| Crystal | Symmetry | Case | measured | Functional | Remark | Result |
|---|---|---|---|---|---|---|
| NiVSb2 | P63/mmc, no. 194 | - | - | PBEsol | - | formation energy -0.11 eV/atom |
| SbGaF6 | R-3, no. 148 | - | - | r2SCAN | - | lattice constant a 5.214 Å; lattice constant c 14.34 Å; density 4.508 g/cm³; mean distance to the nearest neighbour 1.940 Å |
| zinc-blende SrO | F-43m, no. 216 | - | SrO (rock-salt, Fm-3m): band gap 5.9 eV | B3PW91 | - | theoretical band gap 4.22 eV |
| ScTaPt4Ga2 | P-6m2, no. 187 | - | - | r2SCAN | - | density of states within about 0.2 eV of the Fermi level 0.419 states/eV per atom |
| Lu2Pt2In | P4/mbm, no. 127 | on the lattice of Y2Pt2In | - | PBEsol | doubtful | density of states within about 0.2 eV of the Fermi level 0.546 states/eV per atom |
| HfNi2Si2 | I4/mmm | +1% uniaxial strain along [110] | - | PBEsol | - | volume 13.3 Å³/atom |
| ordered Cs3Ta0.5Nb0.5Se4 | P-43m, no. 215 | - | - | r2SCAN | - | density 4.257 g/cm³; mean distance to the nearest neighbour 2.844 Å; lattice constant a 8.726 Å; mean distance from the Se site to its first shell of neighbours 2.411 Å |
| HfNb2Sn | P21/m, no. 11 | - | - | PBEsol | - | formation energy -0.21 eV/atom |
| Nb3HfO8 | Pmmm, no. 47 | +2% uniaxial strain along [100], other dimensions held | - | PET-OMAD-S (machine-learned potential) | - | energy relative to the unstrained cell 5.097 meV/atom; uniaxial stress, positive in tension 6.767 GPa |
| ScHfTi2N4 | P2/m, no. 10 | - | - | WC | - | density of states within about 0.2 eV of the Fermi level 0.372 states/eV per atom |
| La4Sc2O | I4/mmm, no. 139 | - | - | MACE-MPA-0 (machine-learned potential) | without LO-TO splitting | highest zone-center phonon 341 cm-1 |
| Sc5HfAu4 | P4/mmm, no. 123 | - | - | r2SCAN | - | bulk modulus 104 GPa |
| Ru3Co4Ga | P4/mmm, no. 123 | - | - | MACE-MPA-0 (machine-learned potential) | without LO-TO splitting | highest zone-center phonon 211 cm-1 |
| In4GaAlP6 | Cm, no. 8 | - | - | PET-MAD-S 1.6 (machine-learned potential) | - | bulk modulus 69 GPa |
| ordered In0.4Ga0.6P | Imm2, no. 44 | -1.6% biaxial strain in the (100) plane | - | MACE-MPA-0 (machine-learned potential) | - | energy relative to the unstrained cell 5.451 meV/atom; mean in-plane stress, positive in tension -2.360 GPa |
| Sc2Se3 | Fddd | +3% uniaxial strain along [001], other dimensions held | - | r2SCAN | - | hole mass (harmonic mean over directions) 0.377 m_e; energy relative to the unstrained cell 6.643 meV/atom; uniaxial stress, positive in tension 2.959 GPa |
| WFeCo4Al2 | R-3m, no. 166 | - | - | PBEsol | - | formation energy -0.26 eV/atom |
| Co3Ni5 | I-4m2, no. 119 | - | - | PBEsol | - | elastic constant C13 190.2 GPa; elastic constant C33 330.4 GPa; elastic constant C44 164.6 GPa; largest spin moment on one atom 1.712 μB; Poisson's ratio (Hill average) 0.286; longitudinal speed of sound in a polycrystal 6.442 km/s |
| BeHg3Se3Te | Amm2, no. 38 | - | - | PBEsol | without LO-TO splitting | highest zone-center phonon 395 cm-1 |
| MoNiAg2Al6 | Amm2, no. 38 | -3% uniaxial strain along [100] | - | EAM (force field) | - | volume 16.8 Å³/atom |
| ilmenite CdTiO3 | R-3 | - | - | PBEsol | doubtful | hole mass (harmonic mean over directions) 1.388 m_e |
| RuO4 | C2/c | -3% biaxial strain in the (100) plane | - | PBE0 | - | theoretical smallest direct gap 4.228 eV |
| Pb6S2SeTe3 | Pmmm, no. 47 | -1.5% biaxial strain in the (001) plane | - | PBEsol | - | volume 29.6 Å³/atom |
| SnSi5 | Fmm2 | - | - | GFN1-xTB (tight binding) | - | volume 24.7 Å³/atom |